Simulation summary

Calculations on the reaction HF* → F* + H* on Al-terminated D023-ZrAl3(110) with rev-vdW-DF2 yield a length of the breaking F-H bond in the transition state of 1.16 Å, a ν_imag of the transition state (magnitude, slab frozen) of 743 1/cm, a net adsorbate charge at the transition state from Bader analysis of -0.57 e and a ΔE_ZPE‡ for the forward reaction of -0.13 eV.